Calculated properties

HSE predicts that a Mo_Ga center in beta-Ga2O3 (charge +2, spin 1/2, on the Ga site with 6 O at a mean 2.00 Å, about Cs symmetry, nucleus: O with 1 Mo at 1.91 Å and 2 Ga at 1.93 Å, 1.91 Å from the atom with the most spin) has a principal component of A(¹⁷O) with the smallest absolute value of 0.47 MHz, an oxygen-17 hyperfine interaction tensor eigenvalue with the middle absolute value of 2.33 MHz, a ¹⁷O HFC principal value A_ii (greatest in magnitude) of 7.35 MHz and an A_iso^core(¹⁷O) of -3.03 MHz.
HSE predicts that Ti on Al's site next to Zn on Al's site in wurtzite AlN (space group P63mc) (charge -1, spin 1/2, about Cs symmetry, nucleus: Al with 4 N at 1.87 to 1.91 Å, 3.19 Å from the atom with the most spin, mean of 2 alike) (remark: the isotropic part lacks core polarization) has a smallest-magnitude principal value of the ²⁷Al hyperfine tensor of 8.03 MHz, a ²⁷Al principal hyperfine constant A_ii (middle in magnitude) of 9.01 MHz and a principal ²⁷Al hyperfine coupling of largest magnitude of 11.3 MHz.
PW6B95-D3(BJ)//ωB97X-D3(BJ) gives the MoF5·(CH3)2NNH2 adduct preceding gas-phase protolysis to Mo(CH3N(CH3)NH)F4 and HF (spin-1/2 state) (remark: not checked against measurements) a H_rel (298 K, separated reactants as zero) of -144.4 kJ/mol.
HSE06 on r²SCAN geometries predicts that GaP (F-43m) with Se on 3.12% of the P sites (7.7×10²⁰ cm⁻³) (periodic array of neutral dopants, at the undoped r2SCAN lattice, no spin-orbit coupling) (remark: not checked against measurements) has a no. of mobile electrons per dopant atom of 1 and a theoretical forbidden energy gap of the dopant-free host of 2.262 eV.
r²SCAN molecular dynamics gives the recoil ejection of Cl from the surface of Si0.5Ge0.5(100)-(2×1), with one H on each dimer atom, then modified (added HCl: 3.3 per nm²) (kick along the outward normal to the Cl atom, which has 1 Cl-Si bond to the surface and is outermost, 1.22 nm² cell at 0 K, one trajectory after a recoil of 4.246 eV, the departing fragment being the kicked atoms with any ligands that hung on them, less any that have broken away) a kinetic energy associated with the fragment's normal velocity at 10.69 fs of 3.65 eV, a kinetic energy associated with the fragment's normal velocity at 23.46 fs of 2.46 eV, a kinetic energy associated with the fragment's normal velocity at 38.86 fs of 1.23 eV, a kinetic energy associated with the fragment's normal velocity at 78.46 fs of 0.06 eV and a kinetic energy associated with the fragment's normal velocity at 135.66 fs of 0.01 eV.
r²SCAN ΔSCF on r²SCAN+rVV10 geometries gives a Cl atom (in C2H6ClSi; bonded to Si, and to Ir of the surface) of reacted SiMe2Cl2 (split into C2H6ClSi (on Ir and O) and Cl (on Ir)) on Ir(111), with a quarter layer of O in fcc hollows (2×2) (coverage 0.98 per nm²) (remark: its lab check passed, but had no case like this; other products may be lower) a Cl 2p3/2 binding energy (referenced to the Fermi level, calibrated to one measured line) of 199.00 eV.
r²SCAN+rVV10 predicts that an O atom (in CO; bonded to C) of reacted Mo(CO)6 (split into C5MoO5 (on N and Si) and CO (on N and Si)) on clean β-Si3N4(0001) surface (surface coverage 0.67 nm⁻²) (remark: the surface is metastable, as it has a lower form; other products may be lower) has an O–C bond length of 1.20 Å and a perpendicular height above the outermost heavy atom of the adsorbate-free substrate of 1.9 Å.
HSE06 on r²SCAN geometries gives a single interstitial Al atom in a-GeS2 (q = +1, E_F = E_g/2 above the VBM, average of the lowest-energy sites of all cells) (remark: not checked against measurements; a learned potential made the glass; the guest binds to a flaw of the glass in some cells) an E_sol (ref. free Al atom) of -5.76 eV.
r²SCAN+rVV10//rev-vdW-DF2 predicts that Al(CH3)3 on Me-amd-precovered Ru(10-15) (2.4 Me-amd/nm²) (1.69 nm² cell, Me-amd: N,N'-dimethylacetamidinate) (remark: the same calculation in rev-vdW-DF2 missed its lab check on clean surfaces; an adsorbed state may be short-lived; it may split as it lands) has a binding energy to the surface (negative if bound) of -2.47 eV.
HSE predicts that a Ga vacancy near the interface of Si3N4 on the polar faces of Al0.25Ga0.75N (3.9 Å into the Al0.25Ga0.75N from interface 2, the N face, (000-1), of Al0.25Ga0.75N against Si3N4, at a site bonded to 4 N) (remark: one site in one model; this method missed its lab check) has a 14N isotropic hyperfine interaction at the main spin-bearing atom, charge state -1 of 17.9 MHz.
HSE06 ΔSCF on r²SCAN+rVV10 geometries gives an O atom (bonded to O, and to O of the surface) of intact adsorbed O3 on bare, unpassivated (001) surface of the monoclinic polymorph of HfO2 (surface coverage 0.95 nm⁻²) (remark: its lab check passed, but had no case like this; the surface is metastable, as it has a lower form; at best metastable, as a reacted form is lower; a bond of the surface opens; less sure, as electrons probably drifted into a level that the hole pulls down) an O 1s core-level binding energy (CLBE, from the surface's pre-adsorption vacuum level, aligned to one measured peak) of 540.83 eV and an E_B(O 1s) − E_B(substrate O 1s) of 4.78 eV.
RPBE predicts that diffusion of the pair of substitutional Cl and a vacancy on Si sites along the coincidence interface of tetragonal WSi2(110) with Ti-terminated TiN(111) (matched at 4:9 surface cells, rotated by 0.2°, TiN strained by 1.2% and 0.4%) (remark: the same calculation in r2SCAN missed its lab check; an idealized interface) has a migration activation energy E_a,m parallel to [-111] of 3.64 eV, an E_m (in-plane, ⊥ [-111]) of 3.64 eV, a minimum migration barrier over directions, relative to the bulk value of 2.28 eV and a migration barrier in the easiest direction minus the bulk's, plus the segregation energy of 0.07 eV.